r2SCAN meta-GGA predicts that Ni$_{3}$Zn(112) surface in I4/mmm, tetragonal has a work function of 4.86 eV.

r2SCAN meta-GGA gives Bi in Im$\bar{3}$m, cubic a formation energy of 0.23 eV/atom.

diffusion Monte Carlo on cohesion (with LDA's fixed nodes) gives BaMg$_{2}$N$_{2}$ in P$\bar{3}$m1, trigonal a cohesive energy by diffusion Monte Carlo of 3.65 eV per atom.

r2SCAN meta-GGA gives MnAl$_{3}$ in I4/mmm, tetragonal a density of 3.94 g/cm³, an energy above competing phases of 2 meV/atom, a cohesive energy of 3.73 eV/atom and a states at Fermi level of 0.39 per eV per atom. Measurements on MnAl3 (phase not stated) find a density of 3.896 g/cm³ (X-ray).

r2SCAN meta-GGA predicts that Mn$_{4}$N$_{3}$ in I4/mmm, tetragonal has a magnetisation μ0M in r2SCAN of 0.12 T.

r2SCAN+U gives Sc2V2O7 in C2/m a magnetic moment of 0.18 μB/atom.

r2SCAN meta-GGA predicts that the (001) surface of Sc2Ti3Si4 in P21/c has a work function of 3.67 eV.

r2SCAN meta-GGA predicts that K$_{2}$BaTa$_{2}$O$_{7}$ in I4/mmm, tetragonal has a bulk modulus of 110 GPa.

r2SCAN+U+rVV10 predicts that Ga2VO4 in Imma has a magnetic moment of 0.00 μB/atom.

r2SCAN+U gives ZnMnTi2O6 in R-3 a bulk modulus of 184 GPa.

r2SCAN+rVV10 predicts that Si$_{3}$As$_{4}$ in P$\bar{4}$3m, cubic has a magnetic moment of 0.00 μB/atom.

r2SCAN+U predicts that FeGa$_{2}$O$_{4}$ in Imma, orthorhombic has a theoretical band gap of 0.73 eV.